Calculated properties

- Li2MgGa in F-43m: DFT (r2SCAN) smallest eigenvalue of the plasma frequency tensor 6.42 eV, second-largest principal plasma energy ħω_p as a fraction of the largest 1, α$_{sol}$ (flat surface) 32 %, T$_{vis}$ (daylight, 10 nm thick film) 39 %, −Re(ε)/Im(ε) at a wavelength of 633 nm 0.00, reflectivity at 633 nm 14 %
- Al$_3$PtO$_6$H$_2$ in #164: DFT (r2SCAN) smallest eigenvalue of the plasma frequency tensor 0.01 eV, second-largest principal plasma energy ħω_p as a fraction of the largest 1, α$_{sol}$ (flat surface) 68 %, T$_{vis}$ (daylight, 200 nm thick film) 12 %, −Re(ε)/Im(ε) at a wavelength of 555 nm 0.00, reflectivity at 555 nm 11 %
- hexagonal WC in P-6m2, wavelength: 633, thickness: 10: DFT-PBEsol smallest eigenvalue of the plasma frequency tensor 3.25 eV, second-largest principal plasma energy ħω_p as a fraction of the largest 1, reflectivity at 633 nm 44 %, −Re(ε)/Im(ε) at a wavelength of 633 nm 0.00, CIELAB lightness 74, redness (a*) 0.00
- WAl$_2$CN$_2$ in #160: DFT (r2SCAN) smallest eigenvalue of the plasma frequency tensor 0.04 eV, second-largest principal plasma energy ħω_p as a fraction of the largest 1, α$_{sol}$ (flat surface) 68 %, T$_{vis}$ (daylight, 200 nm thick film) 4 %, −Re(ε)/Im(ε) at a wavelength of 555 nm 0.00, reflectivity at 555 nm 25 %
- BaSr$_2$BiF$_4$ (barium strontium bismuth fluoride) in #99: DFT (r2SCAN) smallest eigenvalue of the plasma frequency tensor 0.03 eV, second-largest principal plasma energy ħω_p as a fraction of the largest 1, α$_{sol}$ (flat surface) 53 %, T$_{vis}$ (daylight, 10 nm thick film) 98 %, −Re(ε)/Im(ε) at a wavelength of 633 nm 0.00, reflectivity at 633 nm 53 %
- Cu$_5$Te$_4$ (copper telluride) in #25, wavelength: 633, thickness: 10: DFT (r2SCAN) smallest eigenvalue of the plasma frequency tensor 2.58 eV, second-largest principal plasma energy ħω_p as a fraction of the largest 0.97, transparency bandwidth above the lowest plasmon energy 0.00 eV, reflectivity at 633 nm 46 %, −Re(ε)/Im(ε) at a wavelength of 633 nm 0.60, CIELAB lightness 53
- CaLa2Bi2HfO4 in Amm2: DFT (r2SCAN) smallest eigenvalue of the plasma frequency tensor 0.24 eV, second-largest principal plasma energy ħω_p as a fraction of the largest 1, α$_{sol}$ (flat surface) 52 %, T$_{vis}$ (daylight, 10 nm thick film) 83 %, −Re(ε)/Im(ε) at a wavelength of 633 nm 0.00, reflectivity at 633 nm 31 %
- ZnSb$_3$O$_8$ in #113: DFT (r2SCAN) smallest eigenvalue of the plasma frequency tensor 1.41 eV, second-largest principal plasma energy ħω_p as a fraction of the largest 1, α$_{sol}$ (flat surface) 81 %, T$_{vis}$ (daylight, 10 nm thick film) 91 %, −Re(ε)/Im(ε) at a wavelength of 633 nm 0.00, reflectivity at 633 nm 9 %
- Na2TlW2Mo2O12 in P42/nnm, wavelength: 555, thickness: 200: DFT-PBEsol smallest eigenvalue of the plasma frequency tensor 4.79 eV, second-largest principal plasma energy ħω_p as a fraction of the largest 1, transparency bandwidth above the lowest plasmon energy 0.00 eV, reflectivity at 555 nm 8 %, −Re(ε)/Im(ε) at a wavelength of 555 nm 0.00, CIELAB lightness 35
- Ca$_4$YN$_3$ (calcium yttrium nitride) in #166: DFT (r2SCAN) smallest eigenvalue of the plasma frequency tensor 0.37 eV, second-largest principal plasma energy ħω_p as a fraction of the largest 1, α$_{sol}$ (flat surface) 70 %, T$_{vis}$ (daylight, 10 nm thick film) 68 %, −Re(ε)/Im(ε) at a wavelength of 633 nm 0.00, reflectivity at 633 nm 18 %
- Sr$_3$LaNi$_4$H$_{12}$ (strontium lanthanum nickel hydride) in #229: DFT (r2SCAN) smallest eigenvalue of the plasma frequency tensor 4.19 eV, second-largest principal plasma energy ħω_p as a fraction of the largest 1, α$_{sol}$ (flat surface) 57 %, T$_{vis}$ (daylight, 200 nm thick film) 0.00 %, −Re(ε)/Im(ε) at a wavelength of 555 nm 0.00, reflectivity at 555 nm 30 %
- CaSc2Se3 in P-3m1: DFT (r2SCAN) smallest eigenvalue of the plasma frequency tensor 1.11 eV, second-largest principal plasma energy ħω_p as a fraction of the largest 1, α$_{sol}$ (flat surface) 52 %, T$_{vis}$ (daylight, 10 nm thick film) 85 %, −Re(ε)/Im(ε) at a wavelength of 633 nm 1.01, reflectivity at 633 nm 44 %